Calculated properties

Ne–Ta pair (neutral atoms, isolated), lowest electronic state found, head-on collision, by centre-of-mass energy by scalar-relativistic MP2 (remark: not checked against measurements; lacks spin-orbit coupling, which matters here) => distance of closest approach at 1 eV 2.047 angstrom, distance of closest approach at 3 eV 1.753 angstrom, distance of closest approach at 10 eV 1.466 angstrom, distance of closest approach at 30 eV 1.213 angstrom, distance of closest approach at 100 eV 0.937 angstrom, distance of closest approach at 300 eV 0.714 angstrom
an isolated pair of neutral O atoms, lowest electronic state found, head-on collision, by centre-of-mass energy by scalar-relativistic MP2 (remark: not checked against measurements; the basis may hold a barely bound electron too tightly) => distance of closest approach at 30 eV 0.724 angstrom
He–Xe pair (neutral atoms, isolated), lowest electronic state found, head-on collision, by centre-of-mass energy by scalar-relativistic LDA (remark: the same calculation in r2SCAN missed its lab check on noble gases' repulsion below 80 eV) => distance of closest approach at 1 eV 2.085 angstrom, distance of closest approach at 3 eV 1.768 angstrom, distance of closest approach at 10 eV 1.381 angstrom, distance of closest approach at 30 eV 1.021 angstrom, distance of closest approach at 100 eV 0.714 angstrom, distance of closest approach at 300 eV 0.4834 angstrom
S–V pair (neutral atoms, isolated), lowest electronic state found, head-on collision, by centre-of-mass energy by scalar-relativistic PBE0 (remark: not checked against measurements) => distance of closest approach at 1 eV 1.566 angstrom, distance of closest approach at 3 eV 1.510 angstrom, distance of closest approach at 10 eV 1.374 angstrom, distance of closest approach at 30 eV 1.172 angstrom, distance of closest approach at 100 eV 0.915 angstrom, distance of closest approach at 300 eV 0.696 angstrom